Computed values

## Li2Ba2AsBi [Amm2]
vdW-DF3-opt2 results
calculated bandgap: 0.64 eV

## TiPt3S3Se5 [P3m1]
optB86b-vdW results
calculated bandgap: 0.00 eV

## Rb2K2AgAuP2 [Pm], -0.75% (010) biaxial strain
N12 results
calculated bandgap: 1.16 eV

## ScTa2Ga4 [I4/mmm], -1.5% (001) biaxial strain
r2SCAN+SOC results
calculated bandgap: 0.00 eV

## C3H9ISn [P21/m], under an applied pressure of 3 GPa
r2SCAN+D3(BJ) results
calculated bandgap: 3.73 eV

## Ca2CoAlO6 [C2/m]
HSE06 results
remark: doubtful: the run may have ended in a false, metastable or unconverged electronic or spin state
calculated bandgap: 0.00 eV

## Mg2SSe [I-42d]
DD-r2SCANH results
calculated bandgap: 4.88 eV

## ZnSc3AsTe4 [P1]
HSE06 results
calculated bandgap: 2.29 eV

## C3H5N3O8 [Cmc21], under an applied pressure of 8 GPa
HSE06+D3(BJ) results
calculated bandgap: 5.41 eV

## Sc4Bi3S [Cmmm]
HISS results
calculated bandgap: 0.00 eV

## Be3HgSe4 [P-43m]
PBE0 results
calculated bandgap: 3.30 eV

## InGa5B2P8 [R3m], +0.8% strain applied along the [0001] axis
HSE06 results
calculated bandgap: 0.82 eV

## CoNi3 [P-6m2], +1.5% (0001) biaxial strain
HSE06 results
calculated bandgap: 0.00 eV

## Ge2S2SeTe [Pm], +1.5% (100) biaxial strain
r2SCAN+D3(BJ) results
calculated bandgap: 0.00 eV

## LaY4In5 [P4/mmm]
HSE06 results
calculated bandgap: 0.00 eV

## CH4N2Te [P21/c]
r2SCAN+D3(BJ) results
calculated bandgap: 3.47 eV